Simulation summary

formula, case, functional, in-plane ⟨Y2D⟩ [N/m]
InGaTe2, sheet, GGA-PBE, 44.69